DFT results

crystal  symmetry  functional  result  expt.
monoclinic LaInGeSe$_4$  P2$_1$  r²SCAN+rVV10 shifted to the HSE06 gap  RI (long-wavelength limit) 2.85; optical dielectric constant 8.10; 589 nm refractive index 3.34; birefringence Δn at long wavelengths 0.210; Δn at 589 nm 0.539; direct absorption onset at α = 1 μm⁻¹ 1.92 eV  -
triclinic C$_5$H$_5$N$_9$  P$\bar{1}$  r²SCAN+rVV10 shifted to the HSE06 gap  RI (long-wavelength limit) 1.91; optical dielectric constant 3.65; 589 nm refractive index 2.00; birefringence Δn at long wavelengths 0.764; Δn at 589 nm 0.897; Abbe number 13  -
Li3Mg2IrO6  C2/m  r²SCAN shifted to the HSE06 gap  RI (long-wavelength limit) 2.63; optical dielectric constant 6.93; birefringence Δn at long wavelengths 0.978; Δn at 589 nm 2.661; direct absorption onset at α = 1 μm⁻¹ 1.60 eV; calculated energy difference ΔE (absorption onset minus band gap) 0.03 eV  -
Nb3SI3Br3Cl  P3m1  r²SCAN+rVV10 shifted to the HSE06 gap  RI (long-wavelength limit) 2.80; optical dielectric constant 7.84; 589 nm refractive index 2.78; birefringence Δn at long wavelengths 0.490; Δn at 589 nm 0.409; direct absorption onset at α = 1 μm⁻¹ 1.51 eV  -
Cs2CaPaSe4  P2/m  r²SCAN+rVV10 shifted to the HSE06 gap  RI (long-wavelength limit) 2.14; optical dielectric constant 4.56; 589 nm refractive index 2.24; birefringence Δn at long wavelengths 0.079; Δn at 589 nm 0.112; direct absorption onset at α = 1 μm⁻¹ 2.40 eV  -
trigonal Y$_6$MnGe$_2$S$_{14}$  P3  r²SCAN shifted to the HSE06 gap  RI (long-wavelength limit) 2.53; optical dielectric constant 6.39; 589 nm refractive index 2.67; birefringence Δn at long wavelengths 0.032; Δn at 589 nm 0.037; direct absorption onset at α = 1 μm⁻¹ 2.72 eV  -
monoclinic CsFePuCl$_6$  C2  r²SCAN+U+rVV10 shifted to the HSE06 gap  RI (long-wavelength limit) 1.62; optical dielectric constant 2.63; 589 nm refractive index 1.64; birefringence Δn at long wavelengths 0.025; Δn at 589 nm 0.029; Abbe number 46  -
C12H12Cl4N2Pt  P-1  r²SCAN+rVV10 shifted to the HSE06 gap  RI (long-wavelength limit) 1.95; optical dielectric constant 3.81; 589 nm refractive index 2.14; birefringence Δn at long wavelengths 0.587; Δn at 589 nm 0.777; direct absorption onset at α = 1 μm⁻¹ 2.13 eV  -
Na2Ba4Ru2O11  Amm2  r²SCAN shifted to the HSE06 gap  RI (long-wavelength limit) 2.28; optical dielectric constant 5.21; 589 nm refractive index 2.43; birefringence Δn at long wavelengths 0.128; Δn at 589 nm 0.174; direct absorption onset at α = 1 μm⁻¹ 1.35 eV  -
triclinic Li$_6$Pd$_2$O$_7$  P$\bar{1}$  r²SCAN shifted to the HSE06 gap  RI (long-wavelength limit) 2.40; optical dielectric constant 5.74; 589 nm refractive index 2.65; birefringence Δn at long wavelengths 0.242; Δn at 589 nm 0.387; direct absorption onset at α = 1 μm⁻¹ 2.62 eV  -
triclinic AuTc(PO$_4$)$_2$  P$\bar{1}$  r²SCAN shifted to the HSE06 gap  RI (long-wavelength limit) 2.12; optical dielectric constant 4.49; 589 nm refractive index 2.77; birefringence Δn at long wavelengths 0.404; Δn at 589 nm 1.506; direct absorption onset at α = 1 μm⁻¹ 2.14 eV  -
monoclinic Cs$_5$InCl$_6$  C2/m  r²SCAN+rVV10 shifted to the HSE06 gap  RI (long-wavelength limit) 1.67; optical dielectric constant 2.80; 589 nm refractive index 1.71; birefringence Δn at long wavelengths 0.001; Δn at 589 nm 0.001; Abbe number 28  -
monoclinic Ba$_2$ScWO$_6$  C2/m  r²SCAN+U shifted to the HSE06 gap  RI (long-wavelength limit) 2.22; optical dielectric constant 4.94; 589 nm refractive index 2.31; birefringence Δn at long wavelengths 0.117; Δn at 589 nm 0.154; direct absorption onset at α = 1 μm⁻¹ 1.32 eV  -
rhombohedral Cs$_2$Zr$_7$CI$_{18}$  R$\bar{3}$  r²SCAN shifted to the HSE06 gap + spin-orbit coupling  RI (long-wavelength limit) 3.08; optical dielectric constant 9.50; 589 nm refractive index 2.83; birefringence Δn at long wavelengths 0.011; Δn at 589 nm 0.048; direct absorption onset at α = 1 μm⁻¹ 0.41 eV  -
MnAlSiO5  Pnnm  r²SCAN+U shifted to the HSE06 gap  RI (long-wavelength limit) 1.74; optical dielectric constant 3.03; 589 nm refractive index 1.77; birefringence Δn at long wavelengths 0.118; Δn at 589 nm 0.128; Abbe number 31  -
beta-ZnP$_2$O$_6$  -  r²SCAN shifted to the HSE06 gap  RI (long-wavelength limit) 1.56; optical dielectric constant 2.44; 589 nm refractive index 1.57; birefringence Δn at long wavelengths 0.012; Δn at 589 nm 0.012; Abbe number 80  ZnP2O6 (amorphous): refractive index = 1.526 (at 546.1 nm)